Computed values

* α-cristobalite SiO2(101) with 4.9 single silanols per nm², surface O atom (bonded to Si; accepting an H bond from N, accepting an H bond from O; 0.5 Å below the adsorbate-free surface's top heavy atom) beside reacted Zr(NEt2)4 (turned into C16H42N4Zr (with H2 from the slab, on O)), coverage 0.61 per nm²: PBEsol ΔSCF on r2SCAN+rVV10 geometries (remark: its lab check passed, but had no case like this; other products may be lower) binding energy Eb of the oxygen 1s level with respect to the vacuum level of the surface without adsorbates (calibrated to one measured line) 535.37 eV, O 1s BE shift from the substrate signal -2.57 eV
* hydroxylated monoclinic HfO2(-111), with 2.3 terminal OH and 2.3 bridging OH per nm², surface O atom (bonded to 2 H and Hf; donating an H bond to O; 0.1 Å above the adsorbate-free surface's top heavy atom) beside reacted HI (split into I (on Hf) and H (on O)), coverage 0.76 per nm²: HSE06 ΔSCF on r2SCAN+rVV10 geometries (remark: its lab check passed, but had no case like this; other products may be lower) binding energy Eb of the oxygen 1s level with respect to the vacuum level of the surface without adsorbates (calibrated to one measured line) 538.77 eV, O 1s BE shift from the substrate signal 3.57 eV